Calculated properties

When Li3CuNp2S6 (C2/m) is calculated with DFT (r2SCAN), the centroid of the occupied S 3p PDOS (E_VBM = 0) is -2.88 eV.